Calculated properties

At the r²SCAN+rVV10 level, GeH4 adsorbed on a β-Si3N4(0001) surface terminated with 6.0 OH nm⁻² and 6.0 NH nm⁻² (undissociated, 0.67 molecules/nm²) (remark: the surface is metastable, as it has a lower form) shows an adsorbate charge state from Bader charge analysis (net charge, electron gain negative) of 0.03 e and a change in vacuum level on adsorption of -0.11 eV.
According to transition-state theory on rev-vdW-DF2//r²SCAN+rVV10, the reaction RuO4 → RuO3* + O* at a full inhibitor layer of pyridine (bound by pyridine → C5H4N* + ½ H2; 4.5 per nm²), less one molecule per cell, on bare TiN(100) surface (surface cell area 1.78 nm², p = 10 Pa) (remark: not checked against measurements; its electronic state is in doubt; the product can fall back, so it assumes a further step that takes 1 s; with estimated vibrations) has a log10 of the site-normalized net reaction rate in s⁻¹ at 150 °C, with competing channels neglected of -1.6, a log10 of the site-normalized net reaction rate in s⁻¹ at 250 °C, with competing channels neglected of -1.1 and a log10 of the site-normalized net reaction rate in s⁻¹ at 350 °C, with competing channels neglected of -0.8.
At the PBE0-D3(BJ)//ωB97X-D3(BJ) level, the gas-phase dissociative ionization e⁻ + WCp(CO)2(NO) → WCp(CO)2⁺ + NO + 2 e⁻ (remark: not checked against measurements; a ground state's spin is unsure) shows a 0 K thermochemical threshold energy of 11.06 eV.
At the HISS level, C_O close to the interface of the a-SiO2/a-InGaZnO4 heterostructure, model no. 2 (4.0 Å from interface 1 on the amorphous InGaZnO4 side) (remark: one site in one model; a metastable level in HSE06; includes a wider rearrangement of the stack; an unsure charge correction; the same calculation in HSE06 missed its lab check) shows a +3/+2 CTL referenced to the VBM of amorphous InGaZnO4 of 2.15 eV.
At the LAK on r²SCAN geometries level, a Ga atom (bonded to 5 O at 1.80 to 1.99 Å) in amorphous In-Ga-Zn oxide (In:Ga:Zn = 3:1:2) (defect-free, quenched sample 6) (remark: such values missed their lab check; a learned potential made the glass) shows a ⁷¹Ga NMR quadrupolar coupling parameter C_Q of -6.5 MHz.
At the r²SCAN molecular dynamics level, one impact of a neutral 14.3 eV Xe atom on uncovered Pt(111) substrate (45° off normal, 0 K slab, initial line of flight 1.59 and 1.69 Å from two Pt atoms of the top layer, depth z positive into the slab from the outermost host atom) (remark: one trajectory, not a mean) shows a rise in potential energy 303.9 fs into the simulation of 2.46 eV.
According to r²SCAN, an Cs atom dissolved interstitially in amorphous InGaZnO4 (charge state +1, averaged over the lowest-energy site in each cell) (remark: a learned potential made the glass) has a Cs Bader charge of 0.82 e and a total magnetic moment of 0 μB.
At the PBE0-D3(BJ)//ωB97X-D3(BJ) level, the removal of NH2 from gaseous Rh(NH2)2 to leave Rh(NH2) (remark: not checked against measurements) shows a bond dissociation energy (BDE) at 0 K of 2.83 eV.
According to PBEsol ΔSCF on r²SCAN+rVV10 geometries, a surface Al atom (bonded to 3 O, and to C of the adsorbate; 0.5 Å above the adsorbate-free surface's top heavy atom; one of 2 alike) beside intact adsorbed MgCp2 on bare α-Al2O3 (0001) substrate (adsorbed at a surface density of 0.73 × 10¹⁴ per cm²) (remark: its lab check passed, but had no case like this; partly dissociated, with a bond stretched by over 18%) has a ΔBE(Al 2p3/2) vs. the substrate peak of -0.47 eV.
At the DD-RSH-CAM level, a Cu dopant on a Hf site (Cu_Hf) in triclinic hafnium zirconium oxide HfZrO4 (P-1) (ordered phase of the alloy) shows a d_min(Cu–O), q = +3 of 1.83 Å, an off-center distance of the Cu dopant, charge state +3 of 0.64 Å, a d_min(Cu–O), q = +1 of 1.82 Å, an off-center distance of the Cu dopant, charge state +1 of 0.77 Å, a d_min(Cu–O), q = -2 of 1.91 Å and an off-center distance of the Cu dopant, charge state -2 of 0.64 Å.
According to ωB97M-V//ωB97X-D3(BJ), gaseous Si(O)H(OH) (name: hydrido(hydroxo)oxosilicon) has an energy of the relaxed cation relative to the cation at the neutral geometry of -0.49 eV.
According to HSE06 on r²SCAN geometries, an O atom (bonded to 1 In and 2 Ga; 2.78 Å from the defect) at an O vacancy holding two H (charge 0; as two H on metals; the missing O was bonded to 3 In and 1 Zn; nearest metals Zn at 1.9 Å, In at 2.2 Å, In at 2.2 Å, In at 2.3 Å and Zn at 3.0 Å) in InGaZnO4 in the amorphous state (remark: such values missed their lab check; a learned potential made the glass) has a ¹⁷O quadrupole coupling constant (C_Q) of 3.45 MHz.
At the GGA-PBEsol level, TiO2 in its rutile form ((100) film strained 50% of the way to the lattice of WO2, space group C2, the ideal rutile cell's axes, single domain at 0 K and fixed strain) (remark: the same calculation in r2SCAN+rVV10 missed its lab check; undoped rutile TiO2 comes out much too soft) shows a ΔD/(ε_0 ΔE) normal to the film between E = ±1 MV/cm of 194, an out-of-plane polarization change ΔP_⊥ under an applied field of 1 MV/cm of 17.06 μC/cm² and an energy stored per unit volume at a through-thickness field of 1 MV/cm of 9.78 J/cm³.
At the transition-state theory on r²SCAN+rVV10 level, one CH4 molecule in a-SiOCN (11 at.% H, Si40O40N18C10H14 supercell) (bottleneck of a single cell, ring of 9 Si + 6 N + 3 O, center 1.74 Å from nearest unperturbed host atom, min. contact H–H 1.84 Å) (remark: not checked against measurements; the glass is a bond-switching model; may hold only below about 10^5 Pa; uncertain by an order of magnitude or more; a real film may be far more permeable) shows a log10 of that cell's dilute-gas permeability in mol/(m s Pa) at 25 °C of -38.1.
At the harmonic transition-state theory on rev-vdW-DF2 level, the reaction RuO(cod)* → Ru(cod)* + O* on Ru(0001) (cod: 1,5-cyclooctadiene) (remark: this method missed its lab check on barriers) shows a decadic logarithm of the forward rate coefficient in s⁻¹ at 200 °C of 10.1, a decadic logarithm of the forward rate coefficient in s⁻¹ at 300 °C of 10.6, a decadic logarithm of the forward rate coefficient in s⁻¹ at 400 °C of 10.9 and a log10 of the site-normalized backward rate constant in s⁻¹ at unit coverages, 300 °C of 8.9.
At the r²SCAN (VASP) level, C on In's site at the intrinsic stacking fault on (111) in InP (F-43m) (charge +1) shows a Bader charge on C at the site closest to the fault plane of -0.9 e, a distance from C on the site closest to the fault plane to its nearest P neighbor of 1.987 Å, a distance of the C atom from its nominal position when occupying the site nearest the fault plane of 0.03 Å, a Q_Bader(C), far from the fault of -0.9 e, a shortest C–P bond length far from the fault of 1.988 Å and a C off-site displacement (far from the fault plane) of 0.01 Å.
According to rev-vdW-DF2//r²SCAN+rVV10, AsH3 on the fully Si–H terminated 4H-SiC(0001) surface (undissociated, 1.02 molecules/nm²) (remark: not checked against measurements) has a binding energy to the surface (negative if bound) of -0.14 eV.
At the r²SCAN level, an O atom (bonded to 2 In, 1 Ga and 1 Zn; to 2 In and 1 Ga without the defect; 2.40 Å from the defect) at interstitial H (charge -1; as H on metal; nearest metals Ga at 1.8 Å, In at 2.0 Å, Zn at 2.5 Å, In at 3.1 Å and Ga at 3.2 Å) in amorphous phase of In-Ga-Zn-O with 2:1:1 cation stoichiometry (remark: such values missed their lab check; a learned potential made the glass; usually not the lowest form at this charge) shows a ¹⁷O quadrupole coupling constant (C_Q) of -2.94 MHz and an EFG tensor asymmetry of 0.37.
At the r²SCAN-D4//ωB97X-D3(BJ) level, dissociative electron attachment to gas-phase NbCl5(AsH3) yielding Cl⁻ and NbCl4(AsH3) (remark: not checked against measurements) shows a 0 K thermochemical threshold energy of -0.44 eV.
At the ωB97M(2)//PBE0-D3(BJ) level, the gas-phase reaction GaCl3(OMe2) → GaCl3 + Me2O (remark: this method missed its lab check) shows a bond dissociation enthalpy, ΔH_298 of 105.1 kJ/mol.
At the r²SCAN ΔSCF on r²SCAN+rVV10 geometries level, a C atom (bonded to 3 H and Al) of intact adsorbed AlMe2(OiPr) on adsorbate-free Ir (111) facet (adsorbed at a surface density of 0.98 × 10¹⁴ per cm²) (remark: its lab check passed, but had no case like this; partly dissociated, with a bond stretched by over 18%) shows a BE(C 1s) relative to the Fermi edge with single-line experimental calibration of 283.07 eV.
According to BEEF-vdW on rev-vdW-DF2 geometries, an ordered monolayer of the carboxylic acid C5H10O2 (R-COOH → RCOO* + ½ H2, R = butyl) on Cu(111) (clean surface) (5.21 × 10¹⁴ molecules/cm², 2 per cell) (remark: not checked against measurements) has a SAM formation energy per molecule vs the unfunctionalized surface and gas-phase precursor (negative if exothermic) of -0.54 eV and a surface work function prior to functionalisation of 4.99 eV.
According to r²SCAN+rVV10, a surface Si atom (bonded to 3 Co and 2 Si, and to Cl and Hf of the adsorbate; level with the adsorbate-free surface's top heavy atom; one of 2 alike) beside intact adsorbed HfCl4 on Si-terminated bare CoSi2(111) surface (outermost trilayer Si-Co-Si) (adsorbed at a surface density of 0.91 × 10¹⁴ per cm²) (remark: at best metastable, as a reacted form is lower) has a Si-Co bond length (min) of 2.24 Å, a largest bond length d(Si–Co) of 2.28 Å, a d_min(Si–Si) of 2.56 Å, a longest Si-Si bond distance of 2.58 Å, a substrate–adsorbate bond distance d(Si–Cl) of 2.33 Å and a substrate–adsorbate bond distance d(Si–Hf) of 3.00 Å.
At the r²SCAN+rVV10//rev-vdW-DF2 level, *CH3N(C)CH2C → *CH3N(C)CHC + *H over Ni(111) (remark: not checked against measurements) shows a reaction energy E_rxn, non-interacting separate adsorbates of -0.06 eV.